Computed values

Formula	Space group	System	Functional	Remark	Defect formation energy [eV]	experimental value
Ga2TeSe	P63mc	neutral Se vacancy, 32-atom cell, from the pure elements	PBE+D3(BJ)	doubtful	3.08	-
ordered Ge₀.₅Sn₀.₅O₂	Pmn2₁, No. 31	neutral O vacancy (V_{O}) (next to 3 Ge), 24-atom cell, from the pure elements	PBE	doubtful: it includes the strain energy of another functional's geometry	4.24	-
AgCd2CCl	Pm	neutral Cd vacancy, 30-atom cell, from the pure elements	LDA	doubtful: it includes the strain energy of another functional's geometry	1.73	-
ordered Sc₀.₈₇₅In₀.₁₂₅N	C2/m, No. 12	neutral Sc vacancy (V_{Sc}) (site 4 of 4), 32-atom cell, from the pure elements	vdW-DF-cx	doubtful: it includes the strain energy of another functional's geometry	9.94	-
carbon (C)	Fd-3m, No. 227	neutral monovacancy (V_{C}), 54-atom cell, from the pure elements	PBE	-	6.07	C (graphite, P63/mmc): vacancy formation energy = 7 eV (for C)
GaBBi2	P3m1	neutral Ga vacancy, 36-atom cell, from the pure elements	PBE	-	-0.63	-
SnPtTe4	P2/m	neutral Te vacancy (next to 2 Pt and 1 Sn), 24-atom cell, from the pure elements	optB88-vdW	-	1.30	-
ordered Ta₀.₈Nb₀.₂N	P-6m2, No. 187	neutral Nb antisite on the Ta site (Nb_{Ta}) (site 2 of 2), 40-atom cell, from the pure elements	PBEsol	-	-0.06	-
B1 lead selenide	-	neutral Se interstitial (Seᵢ), 32-atom cell, Pb-rich	PBEsol	doubtful	3.00	-
BAlP2	R3m	neutral B-on-Al antisite, 28-atom cell, from the pure elements	PBEsol	-	0.04	-
C15 CaRh₂	-	neutral Rh antisite on the Ca site (Rh_{Ca}), 24-atom cell, Ca-rich	PBE	-	3.18	-
BiSb3Te6	-	neutral Sb-on-Te antisite (site 3 of 6) in a sheet, 20-atom cell, from the pure elements	MACE-MPA-0 (machine-learned potential)	-	0.88	-